Simulation summary

Task: estimate the r²SCAN result for Ca4Au (Fdd2).
Answer: mean Bader basin volume (Ca) 31.2 Å³ and mean Bader basin volume (Au) 67.3 Å³

Q: What does r²SCAN give for Ce4PuS10 (I4/m)?
A: The mean Bader basin volume (Ce) is 18.2 Å³, the mean Bader basin volume (Pu) is 18.4 Å³ and the mean Bader basin volume (S) is 25.9 Å³.

Task: estimate the r²SCAN result for alpha-Mn-type Ti5Re24.
Answer: mean Bader basin volume (Ti) 9.5 Å³ and mean Bader basin volume (Re) 16.4 Å³

Q: What does r²SCAN give for Y2TaPt3Si4 (P-4m2)?
A: The mean Bader basin volume (Y) is 15.1 Å³, the mean Bader basin volume (Ta) is 16.3 Å³, the mean Bader basin volume (Pt) is 25.1 Å³ and the mean Bader basin volume (Si) is 13.7 Å³.